Crystal & Space group & System & Method & Calculated widest gap near the Fermi level [eV] & Calculated gap between filled and empty levels [eV] & Net spin moment of the cell [μB] & Largest spin moment on one atom [μB] \\
\hline
monoclinic ordered Ge$_{0.5}$Si$_{2.5}$N$_{4}$ & Pm, no. 6 & Bi$_{\mathrm{Si}}$ defect (site 5 of 5), on 1 of 15 sublattice sites & hybrid DFT (HSE06) & 1.871 & 1.250 & 1 & 0.188 \\